DFT-PBE gives a Ta(Mo) center in a sheet of WMoTe₄ (16.7% Ta) a height between the outermost atoms of 4.228 Å, a mean distance from the doped site to its 8 nearest neighbours of 2.844 Å and a change in area per atom of 0.109 %.

rev-vdW-DF2+U predicts that a S(Ni)⁰ center in NiPS₃ in C2/m, no. 12 (30-atom cell) has a net spin moment of the cell of 2.001 μB and a largest spin moment on one atom of 1.577 μB.

DFT-PBEsol gives a neutral P vacancy (next to 6 Ag and 3 Ca) in Ca3Ag3AsP2 in P3 (27-atom cell) a mean outward shift of the defect site's first shell of neighbours of -0.056 Å and a largest shift of a host atom of 0.113 Å.

PET-MAD-S 1.6 (machine-learned potential) predicts that the (10-10) face of CuPt-type PtAg (6.5 Å film) has a surface energy of 1.52 J/m2.

GFN1-xTB (tight binding) predicts that In₂SbGa₆Al₃P₁₂ in C2, no. 5 has a volume of 22.8 Å³/atom.

DFT-PBEsol gives the (110) surface of rock-salt HfN in Fm-3m (6.4 Å film) (remark: doubtful) a density of states within about 0.2 eV of the Fermi level of 0.356 states/eV per atom.

DFT-PBE gives a V(Pt)⁰ center (site 5 of 5) in PdPt₅GeSi₅ in P4mm, no. 99 (48-atom cell, from the pure elements) (remark: doubtful: it includes the strain energy of another functional's geometry) a formation energy of 1.96 eV.

PBE+D3(BJ) gives a V(Te)⁰ center in Sb₂Se₂Te in R3m, no. 160 (under +2% of biaxial strain in the (0001) plane, 35-atom cell) a mean outward shift of the defect site's first shell of neighbours of -0.147 Å and a largest shift of a host atom of 0.190 Å.

DFT (LDA) gives CaCd₃F₈ in Pm-3m, no. 221 an energy of mixing from CaF2 and CdF2 in the Fm-3m structure of -6.497 meV/atom.

SevenNet-l3i5 (machine-learned potential) predicts that MoRu in P-6m2, no. 187 has a volume of 14.9 Å³/atom.

revPBE gives the (100) surface of InSn in C2/m (10.8 Å film) a surface energy of 0.22 J/m2.

DFT-PBE gives Al₃InAs₄ in P-43m, no. 215 a volume of 24.9 Å³/atom.